Simulation summary

vdW-DF3-opt2 run on Zr₃CP(100) slab (space group Cmcm, no. 63), film thickness 3.4 Å (remark: doubtful: it includes the strain energy of another functional's geometry) finished: γ_surf = 2.27 J/m2
TM run on C40 TiSi2 (space group P6222), (0001) surface, 8.7 Å film finished: γ_surf = 2.22 J/m2
r²SCAN run on Ti₃VCo₄(110) slab (space group P4/mmm, no. 123), film thickness 10.4 Å (remark: doubtful) finished: γ_surf = 2.38 J/m2
r2SCAN+rVV10 run on RbKMgH₄(100) slab (space group I4mm, no. 107), film thickness 8.1 Å finished: γ_surf = 0.43 J/m2
r²SCAN run on LaPtBN(100) slab (space group P4/nmm, no. 129), film thickness 5.7 Å finished: γ_surf = 1.66 J/m2
PET-OMat-S (machine-learned potential) run on Hf4ZnGa (space group P4/mcc), (101) surface, 8.1 Å film finished: γ_surf = 1.71 J/m2
PET-OMAD-S (machine-learned potential) run on Pt₃Ag₇(110) slab (space group Pmm2, no. 25), film thickness 9.2 Å finished: γ_surf = 1.15 J/m2
r2SCAN+SOC run on ZrCuSi (space group Pnma), (001) surface, 7.2 Å film (remark: doubtful: it includes the strain energy of another functional's geometry) finished: γ_surf = 2.36 J/m2
HSE06 run on Mg₂PdAu₈(001) slab (space group C2/m, no. 12), film thickness 12.4 Å (remark: doubtful: it includes the strain energy of another functional's geometry) finished: γ_surf = 1.06 J/m2
SevenNet-0 (machine-learned potential) run on Ti₄MnCo₅(110) slab (space group P4/mmm, no. 123), film thickness 6.2 Å finished: γ_surf = 1.53 J/m2
HSE06 run on V3Mo (space group Cmcm), (001) surface, 8.6 Å film (remark: doubtful: it includes the strain energy of another functional's geometry) finished: γ_surf = 2.76 J/m2
LDA run on rutile MgF2 (space group P42/mnm), (001) surface, 13.8 Å film finished: γ_surf = 1.39 J/m2
PBEsol run on Nb₄Mo(101) slab (space group I4/m, no. 87), film thickness 8.8 Å finished: γ_surf = 2.91 J/m2
mBEEF run on RuIr₂Co₂(101̄0) slab (space group P3̄m1, no. 164), film thickness 9.2 Å (remark: doubtful: it includes the strain energy of another functional's geometry) finished: γ_surf = 2.82 J/m2
r²SCAN run on RbCl2F (space group Cm), (010) surface, 9.2 Å film finished: γ_surf = 0.13 J/m2
r²SCAN run on K₂Na₂HgAs₂(112̄0) slab (space group R3̄m, no. 166), film thickness 8.0 Å finished: γ_surf = 0.30 J/m2
HSE06 run on IrRhNi₂(100) slab (space group I4̄m2, no. 119), film thickness 5.4 Å (remark: doubtful: it includes the strain energy of another functional's geometry) finished: γ_surf = 2.72 J/m2
PBEsol run on La₃Co₃Bi(0001) slab (space group P6₃/m, no. 176), film thickness 8.5 Å finished: γ_surf = 0.99 J/m2
r2SCAN+SOC run on La₂Zn₃Al₆(101̄0) slab (space group P6̄2m, no. 189), film thickness 20.1 Å finished: γ_surf = 1.35 J/m2
MACE-MPA-0 (machine-learned potential) run on Nb₂Se(100) slab (space group C2/m, no. 12), film thickness 6.9 Å finished: γ_surf = 0.98 J/m2
r²SCAN run on orthorhombic RuB₂(100) slab, film thickness 18.5 Å finished: γ_surf = 2.70 J/m2
vdW-DF2 run on La3Pt2NiZnSn2 (space group Amm2), (110) surface, 7.8 Å film (remark: doubtful: it includes the strain energy of another functional's geometry) finished: γ_surf = 1.01 J/m2
optPBE-vdW run on Cd₄ZnSe₅(112̄0) slab (space group R3m, no. 160), film thickness 4.2 Å (remark: doubtful: it includes the strain energy of another functional's geometry) finished: γ_surf = 0.34 J/m2
GAM run on HfPo(001) slab (space group Fm3̄m, no. 225), film thickness 11.9 Å finished: γ_surf = -2.28 J/m2
PBEsol run on Cr(311) slab (space group Im3̄m, no. 229), film thickness 6.4 Å finished: γ_surf = 4.01 J/m2 [experimental value: Cr (bcc, Im-3m): mean surface energy = 2.32 J/m² (best value, extrapolated to 0 K)]
MACE-MPA-0 (machine-learned potential) run on Hf2ZrTiN2 (space group Amm2), (010) surface, 7.5 Å film finished: γ_surf = 2.07 J/m2
HSE06 run on AuGaS2 (space group Cc), (010) surface, 16.8 Å film finished: γ_surf = 0.27 J/m2
rev-vdW-DF2 run on SrZn2Sn2 (space group P21/m), (100) surface, 18.7 Å film (remark: doubtful: it includes the strain energy of another functional's geometry) finished: γ_surf = 0.64 J/m2
optB88-vdW run on Ru₃Ir₂NiAl₂(110) slab (space group P4/mmm, no. 123), film thickness 3.9 Å (remark: doubtful: it includes the strain energy of another functional's geometry) finished: γ_surf = 2.76 J/m2
PBEsol run on TiPtAu (space group I4mm), (110) surface, 11.8 Å film finished: γ_surf = 1.62 J/m2
HSE06 run on Pd₂In(001) slab (space group Pnma, no. 62), film thickness 8.2 Å (remark: doubtful: it includes the strain energy of another functional's geometry) finished: γ_surf = 1.28 J/m2
HSE12s run on Ti₂Si(100) slab (space group I4/mcm, no. 140), film thickness 9.1 Å (remark: doubtful: it includes the strain energy of another functional's geometry) finished: γ_surf = 3.01 J/m2